methyl-terminated amorphous SiO₂ with residual OH (2.8 Si-CH₃ and 1.4 OH per nm²), a model of SiOCH, H2O adsorbed on a full inhibitor layer of butylphosphonic acid (bound by BuPO3H2 + OH* → PC4H10O3* + H2O; 0.7 per nm²), 1.45 nm² cell by r2SCAN+rVV10 (remark: this method missed its lab check on layers' densities and losses; one patch of a glass that a learned potential made; the slab may have a lower form) => molecular ΔE_ads (negative for binding) -0.56 eV